Formula	Symmetry	Case	Functional	Remark	Result
GdV₂O₄	No. 141	La incorporated on the Gd sublattice (La_Gd), 1 in 4	DFT (PBEsol)	not the ground state	lattice constant a 6.770 Å; lattice constant c 6.856 Å; mean distance from the doped site to its 4 nearest neighbours 2.296 Å; change in volume per atom 2.196 %
SnGe13	P1	-	r2SCAN meta-GGA	-	lattice constant a 4.058 Å; lattice constant b 9.081 Å; lattice constant c 9.945 Å
BaRhPt₂Ga₄	No. 166	-	r2SCAN meta-GGA	-	lattice constant a 4.266 Å; lattice constant c 29.20 Å; density 9.842 g/cm³; mean distance to the nearest neighbour 2.695 Å; shortest distance between two atoms 2.597 Å
ordered In₀.₅Ga₀.₅As₀.₃₇₅Sb₀.₆₂₅	No. 8	Se incorporated on the Sb sublattice (Se_Sb) (site 1 of 4), 10% Se	r2SCAN meta-GGA	-	lattice constant a 17.38 Å; lattice constant b 8.736 Å; lattice constant c 6.199 Å; mean distance from the doped site to its 4 nearest neighbours 2.700 Å; change in volume per atom -0.198 %
Li₂PbGeCl₆	No. 146	-	r2SCAN meta-GGA	-	lattice constant a 6.879 Å; lattice constant c 18.18 Å
In5Al2P7	P1	Si substituting for Al (site 1 of 2), 1 in 4	r2SCAN meta-GGA	-	lattice constant a 4.116 Å; lattice constant b 7.051 Å; lattice constant c 12.18 Å; mean distance from the doped site to its 4 nearest neighbours 2.312 Å; change in volume per atom -0.334 %
fergusonite CaMoO₄	-	Ge incorporated on the Mo sublattice (Ge_Mo), 1 in 4	HSE06 hybrid DFT	-	lattice constant a 5.230 Å; lattice constant c 11.48 Å; mean distance from the doped site to its 4 nearest neighbours 1.775 Å; change in volume per atom -0.251 %
Ag₃PSe₄	No. 31	In incorporated on the Ag sublattice (In_Ag) (site 2 of 2), 1 in 12	r2SCAN meta-GGA	-	lattice constant a 8.156 Å; lattice constant b 7.210 Å; lattice constant c 6.786 Å; mean distance from the doped site to its 6 nearest neighbours 3.030 Å; change in volume per atom 2.017 %
B1 AlN	-	Pd incorporated on the Al sublattice (Pd_Al), 1 in 27	r2SCAN meta-GGA	-	lattice constant a 4.056 Å; mean distance from the doped site to its 6 nearest neighbours 2.115 Å; change in volume per atom 1.358 %
Hf₃Ta₂Ga₃	No. 193	Si incorporated on the Ga sublattice (Si_Ga), 1 in 12	r2SCAN meta-GGA	-	lattice constant a 7.869 Å; lattice constant c 5.424 Å; mean distance from the doped site to its 11 nearest neighbours 2.853 Å; change in volume per atom -0.416 %
CaYIr4	F-43m	Sr substituting for Y, 1 in 4	r2SCAN meta-GGA	-	lattice constant a 7.555 Å; mean distance from the doped site to its 16 nearest neighbours 3.207 Å; change in volume per atom 0.945 %
Sc₄Rh₂Ga	No. 166	Al incorporated on the Ga sublattice (Al_Ga), 1 in 4	r2SCAN meta-GGA	-	lattice constant a 4.598 Å; lattice constant c 21.99 Å; mean distance from the doped site to its 14 nearest neighbours 3.000 Å; change in volume per atom 0.257 %
LaInOSe₂	No. 39	-	r2SCAN meta-GGA	-	lattice constant a 13.42 Å; lattice constant b 5.831 Å; lattice constant c 5.927 Å
TaRuCoAl	No. 216	Ni incorporated on the Co sublattice (Ni_Co), 1 in 8	DFT (PBEsol)	-	lattice constant a 6.027 Å; mean distance from the doped site to its 8 nearest neighbours 2.608 Å; change in volume per atom 0.144 %
NbN	No. 189	Ti incorporated on the Nb sublattice (Ti_Nb) (3-fold site), 1 in 18	r2SCAN meta-GGA	-	lattice constant a 5.212 Å; lattice constant c 2.910 Å; mean distance from the doped site to its 3 nearest neighbours 1.998 Å; change in volume per atom -0.439 %
Ba₆PdN	No. 148	-	r2SCAN meta-GGA	-	lattice constant a 7.557 Å; lattice constant c 21.62 Å